Calculated properties

Task: estimate the HSE06 result for interstitial Zr in diamond cubic Si (Fd-3m) (in its lowest form at each charge) (remark: the spin is unsure).
Answer: diagonal component of the isotropic elastic dipole tensor, P_11 = P_22 = P_33 (charge state +1, E_F at VBM, positive for lattice expansion) 9.6 eV

Task: estimate the RPBE result for a single Ir adatom at a B-type step on Ir(111) with 50% In in the edge row, at every other site (remark: the same calculation in r2SCAN+rVV10 missed its lab check on metal adatoms; the adatom is metastable, as it's lower once it enters or rearranges the surface; the added element's arrangement is assumed).
Answer: E_ads(step foot) relative to the gas-phase atom (negative = exothermic) -5.568 eV

Task: estimate the ωB97M-V//ωB97X-D3(BJ) result for gas-phase abstraction from RuOF₄ by CH₃ to form RuOF₃ and CH₃F (remark: this method missed its lab check on transition metals' reaction enthalpies).
Answer: enthalpy change of the reaction at 298 K -195.4 kJ/mol, reaction free energy ΔG at 100 °C and 1 bar -210.1 kJ/mol, reaction free energy ΔG at 200 °C and 1 bar -213.4 kJ/mol, reaction free energy ΔG at 300 °C and 1 bar -216.3 kJ/mol and reaction free energy ΔG at 400 °C and 1 bar -219.0 kJ/mol

Q: What does PBE0-D3(BJ)//ωB97X-D3(BJ) give for the gas-phase dissociative electron attachment e⁻ + BHEt2 → BEt2 + H⁻ (remark: not checked against measurements)?
A: The thermodynamic threshold energy at 0 K is 3.63 eV.

Task: estimate the RPBE result for the (11-25)[1-100] symmetric tilt grain boundary in hcp Os (remark: the same calculation in r2SCAN missed its lab check).
Answer: grain boundary energy 2.449 J/m^2

Q: What does HSE06+rVV10 on r²SCAN+rVV10 geometries give for Ni adatom on freestanding h-BN monolayer with one B vacancy and 3 O substituents on its rim (landing site, 71 atoms in the sheet supercell)?
A: The absolute HOMO level on the vacuum scale, atom side is -3.52 eV and the LUMO energy referenced to vacuum at the atom-bearing face is -1.76 eV.

Task: estimate the r2SCAN result for an O atom (bonded to 2 Ga and 1 Zn; to 1 In and 2 Ga without the defect; 2.88 Å from the defect) at interstitial H (charge -1; as a hydroxyl; nearest metals In at 2.5 Å, In at 2.6 Å, Zn at 2.6 Å, Zn at 2.8 Å and In at 2.9 Å) in amorphous InGaZnO_x (In/Ga/Zn molar ratio 1/1/2) (remark: such values missed their lab check; a learned potential made the glass; metals trap two of the electrons, and in HSE06 such forms are almost never as stable as charge +1; the sign means little, as η is near 1).
Answer: electric quadrupole coupling constant C_Q of the O-17 nucleus -4.55 MHz and EFG asymmetry parameter η 0.95

Q: What does rev-vdW-DF2 with HSE06 band edges give for Er on In's site in zinc-blende InAs (F-43m) (with the pure elements as reservoirs) (remark: the guest's 4f shell is frozen; not checked against measurements)?
A: The defect formation enthalpy with the Fermi energy at midgap is -0.98 eV and the q minimizing the formation energy E_f(q) at E_F = E_g/2 above the VBM is 0.00 e.

Q: What does HSE06 give for Cu on Ga's site in alpha-Ga2O3 (R-3c) (remark: less sure for a partly filled d or f shell; a charge may not be stable; the carriers may be the host's own; the host's gap may be too narrow; this method missed its lab check)?
A: The transition level ε(2+/+) measured from the VBM is 0.29 eV and the transition level ε(2+/+) measured down from the CBM is 4.35 eV.

Q: What does HSE06 on r²SCAN geometries give for a Zn atom (bonded to 4 O; 3.44 Å from the defect) at an O vacancy holding one H (charge -1; as H on metal; the missing O was bonded to 1 In, 1 Ga and 2 Zn; nearest metals Zn at 2.0 Å, In at 2.1 Å, Zn at 2.3 Å, Ga at 2.4 Å and Zn at 2.9 Å) in amorphous In-Ga-Zn oxide (In:Ga:Zn = 5:1:6) (remark: such values missed their lab check; a learned potential made the glass; it may ionize in a larger cell; metals trap two of the electrons, and in HSE06 such forms are almost never as stable as charge +1; the sign means little, as η is near 1)?
A: The ⁶⁷Zn NMR quadrupolar coupling parameter C_Q is -26.1 MHz.

Task: estimate the a collision-limit estimate on CCSD(T)//PBE0-D3(BJ) with Lindemann falloff result for the gas-phase reaction Al(C2H5)2(CH3O) → Al(C2H5)(CH3O) + C2H5 (remark: not checked against measurements).
Answer: common logarithm of an upper bound to k in s⁻¹ at 300 °C, N₂ bath gas at 100 Pa -9.1

Q: What does r²SCAN+rVV10 give for interfacial Ru in the Cu(111)/two-layer graphene coincidence supercell (most stable site, one solute atom per 0.66 nm², matched at 12:13 surface cells, rotated by 16.1°, graphene strained by -1.5% and -1.5%) (remark: an idealized interface, with no sites tried inside the graphene)?
A: The d_min(Ru-Cu) at the Ru solute is 2.51 Å, the net atomic charge of the Ru solute (Bader) is -0.22 e, the Hirshfeld magnetic moment of the Ru solute is 0.00 μB and the Ru solute Voronoi volume is 11.6 Å3.

Task: estimate the rev-vdW-DF2//r²SCAN+rVV10 result for the reaction 2 Sb (top layer) → Sb2(g) + a dimer vacancy (desorption of a group V dimer) at the two atoms of one dimer (bare Sb and bare Sb) on clean Si(001)-2×1, strained by −3.0% in its plane, with its top layer of Sb (surface cell area 2.22 nm²) (remark: not checked against measurements; for the first to leave a perfect terrace).
Answer: reaction energy including product desorption 3.07 eV, ΔE_r to the adsorbed product state, prior to desorption 2.24 eV and desorption energy of the volatile product 0.83 eV

Q: What does rev-vdW-DF2 give for N-doped Ru(101̄1) (one substitutional dopant, site 4.4 Å below the surface) (N does not stay on-site when relaxed)?
A: The vertical offset of N above the highest atoms of the clean substrate is -4.15 Å, the off-centre displacement of the nitrogen atom is 1.74 Å, the r(N–nearest Ru) is 1.97 Å, the partial charge on N from Bader analysis is -0.95 e and the largest shift in a host atom's position is 0.13 Å.

Task: estimate the r2SCAN result for substitutional Si on the Hf site (Si(Hf)) in monoclinic HfO₂ (charge -1, C1 symmetry, atom: the defect's Si, with 3 O as neighbours).
Answer: on-site force constant along the stiffest axis (all other atoms fixed) 33.1 eV/Å², on-site force constant along the intermediate principal axis (all other atoms fixed) 25.0 eV/Å² and on-site IFC (softest axis, other atoms fixed) 20.4 eV/Å²

Q: What does r²SCAN+rVV10 give for isolated Fe atom on substrate-free 1T-HfSe₂ single layer with a cross-layer Se vacancy pair on nearest-neighbour top and bottom sites (at the top of the penetration barrier) (remark: the spin state depends on the k-mesh)?
A: The m_Hirshfeld(Fe) is 2.91 μB and the total spin magnetic moment is 2 μB.

Q: What does scalar-relativistic Hartree-Fock give for the F + Te system (two neutral atoms in free space) (state: lowest found, energy reference: free atoms) (remark: not checked against measurements)?
A: The E_int at R = 1.1 Å is 45.61 eV, the E_int at R = 1.2 Å is 25.79 eV, the E_int at R = 1.3 Å is 13.82 eV, the E_int at R = 1.4 Å is 6.693 eV, the E_int at R = 1.5 Å is 2.551 eV and the E_int at R = 1.6 Å is 0.237 eV.

Task: estimate the r²SCAN ΔSCF on r²SCAN+rVV10 geometries result for a C atom (in C2H6Al; bonded to 3 H and Al, and to Ru of the surface) of reacted AlMe2Cl (split into C2H6Al (on Ru) and Cl (on Al and Ru)) on clean RuAl(110) surface (areal coverage of 1.00 per square nanometer) (remark: not checked against measurements; other products may be lower).
Answer: C 1s binding energy plus the adsorbate-free surface's work function, minus the 1s binding energy of C bonded to 3 H and Al in gaseous AlMe2Cl -1.63 eV, initial-state part of the C 1s shift (relative to C bonded to 3 H and Al in gaseous AlMe2Cl, after adding the adsorbate-free surface's work function) 1.24 eV and final-state (screening) part of the C 1s shift (relative to C bonded to 3 H and Al in gaseous AlMe2Cl, after adding the adsorbate-free surface's work function) -2.87 eV

Task: estimate the DD-PBE0 result for H at an interstitial site in amorphous In-Zn oxide (In:Zn = 2:1 at. ratio) (E_F − E_CBM = 0, Δμ = 0 with respect to ½H₂) (remark: a learned potential made the glass; not checked against measurements).
Answer: sample-to-sample standard deviation of the lowest-energy-site formation energy, charge state +1 0.20 eV and standard deviation among samples of the energy of formation at the energetically most favourable site for charge -1, considering only hydridic H at charge -1 0.19 eV

Q: What does r²SCAN+rVV10 give for the reaction GaCl(g) → GaCl* (adsorption of a growth species) on H-passivated GaN(0001̄) (75% H coverage of the top-layer atoms, lateral cell area 1.05 nm²) (remark: not checked against measurements)?
A: The energy change on adsorption ΔE is -1.56 eV.

Q: What does RPBE//rev-vdW-DF2 give for the reaction MoOBr3* → MoOBr2* + Br* on Si-terminated Mo3Si(110) (remark: no saddle, as the path falls straight to the products; the top lies below the separated reactants or products)?
A: The peak energy of the proposed reaction pathway with respect to the adsorbed reactant is -0.19 eV.

Q: What does rev-vdW-DF2 give for the reaction Mo(acac)3(g) + 9 H2O2(g) → Mo(s) + 9 CO2(g) + 6 CO(g) + 39/2 H2(g) (acac: acetylacetonate) (remark: this method missed its lab check, putting depositions too far uphill)?
A: The electronic energy change of the reaction, ΔE is -12.15 eV, the reaction Gibbs energy at 200 °C with all gaseous species at partial pressures of 1 bar is -31.30 eV, the reaction Gibbs energy at 300 °C with all gaseous species at partial pressures of 1 bar is -34.42 eV and the reaction Gibbs energy at 400 °C with all gaseous species at partial pressures of 1 bar is -37.55 eV.

Q: What does ωB97M-V//ωB97X-D3(BJ) give for gaseous c-Si6H12 (name: cyclohexasilane)?
A: The first vertical ionization energy is 9.54 eV, the ionization energy (adiabatic) is 8.73 eV and the EA_ad is 0.16 eV.

Task: estimate the HISS result for Sb on Si's site in β-Si3N4 (P63/m) (net spin 0 μB at charge +1 and 1 μB at charge 0) (remark: one charge is never the lowest (negative U); this method missed its lab check).
Answer: transition level ε(+/0) measured from the VBM 4.08 eV and transition level ε(+/0) measured down from the CBM 2.54 eV

Q: What does r²SCAN + spin-orbit coupling + Boltzmann transport with a constant mean free path give for Hf2Ga (I4/mcm) (r2SCAN structure) (remark: not checked against measurements)?
A: The transverse orbital magnetoresistance ratio averaged over three axes for field times mean free path of 100 T nm is 1.9 %, the transverse orbital magnetoresistance ratio averaged over three axes for field times mean free path of 1000 T nm is 38 %, the orbital Δρ_∥/ρ_0 averaged over three axes at Bℓ = 100 T·nm is 0.88 % and the orbital Δρ_∥/ρ_0 averaged over three axes at Bℓ = 1000 T·nm is 17 %.

Q: What does CCSD(T)//ωB97X-D3(BJ) give for the gas-phase dissociative ionization e⁻ + PH2(NEtMe) → PH2 + NEtMe⁺ (rearranged) + 2 e⁻ (remark: not checked against measurements)?
A: The thermodynamic threshold energy at 0 K is 8.00 eV.

Q: What does r2SCAN give for N at the coincidence interface between Rh(111) and N-terminated TiN(111) (one solute per 1.00 nm² of interface, lattice-matched at 16:13 surface cells with a 13.9° twist, mismatch strain of -0.4% and -0.4% taken up by TiN) (remark: not checked against measurements; an idealized interface, with no sites tried inside the TiN; the host has moments that may be an artifact)?
A: The free-surface segregation energy from an interstitial site in bulk Rh (negative if bound), solute on the Rh fracture surface is -2.23 eV.

Task: estimate the r²SCAN on r²SCAN+rVV10 geometries result for a C atom (in C3H9Si; bonded to 3 H and Si; one of 3 alike) of reacted SiMe3Cl (split into C3H9Si (on O) and Cl (on Zr)) on hydroxylated m-ZrO₂(1̄11) at a bridging OH coverage of 4.5 nm⁻² (areal coverage of 0.75 per square nanometer) (remark: other products may be lower).
Answer: initial-state Bader charge of C (no core hole) -0.79 e, q_Bader(C) with the core hole (hole charge included) -1.41 e, gain in QTAIM electron population of the adsorbate due to the core hole (exaggerates the charge transfer) 0.10 and highest minus lowest initial-state C 1s core-level shift (CLS) among like atoms 0.26 eV

Q: What does RPBE give for interstitial O at the coincidence interface of C54 TiSi2(001) with bcc Ta(110) (solute areal density 1/(1.18 nm²), lattice-matched with 6:15 surface cells at a relative rotation of 10.7°, Ta lattice strained 1.6% and 0.2%, lattice parameters ordered a < b < c) (remark: not checked against measurements; an idealized interface, with no sites tried inside the Ta)?
A: The E_seg at the most stable site, relative to a bulk TiSi₂ interstitial site (negative = bound) is -2.54 eV.

Task: estimate the a collision-limit estimate on PBE0-D3(BJ) result for the gas-phase reaction GaCl3(NH3) → GaCl3 + NH3 (remark: not checked against measurements).
Answer: log10(k∞,max/s⁻¹) at 200 °C 3.0, log10(k∞,max/s⁻¹) at 300 °C 5.5 and log10(k∞,max/s⁻¹) at 400 °C 7.2

Q: What does harmonic transition-state theory on r²SCAN+rVV10//rev-vdW-DF2 give for the reaction Mo((CH3)3CNH)(NH)* → Mo(NH)* + (CH3)3CNH* on Mo/N-terminated β-Mo2N(001) (remark: the same calculation in rev-vdW-DF2 missed its lab check on barriers; no saddle was found on the path)?
A: The log10 of the forward rate constant in s⁻¹ at 200 °C is 0.9, the log10 of the forward rate constant in s⁻¹ at 300 °C is 3.2 and the log10 of the forward rate constant in s⁻¹ at 400 °C is 4.9.

Q: What does r2SCAN give for Cl_O in low-density a-InGaZnO₄ (4.75 g/cm³) (charge +1, as a chloride ion, with Cl bonded to Ga at 2.26 Å, Zn at 2.42 Å) (remark: a learned potential made the glass)?
A: The largest harmonic vibrational wavenumber with only the defect atoms free to move is 269 cm^-1 and the net atomic charge of that Cl from Bader analysis is -0.61 e.